DFT results

EAM (force field) run on Zr4CuNi (I422) finished: modulus of rigidity (Hill average) = 31.86 GPa, modulus of elasticity (Hill average) = 87.74 GPa, elastic stiffness c11 = 139.0 GPa, elastic stiffness c12 = 121.9 GPa, elastic stiffness c13 = 97.02 GPa, elastic stiffness c33 = 159.3 GPa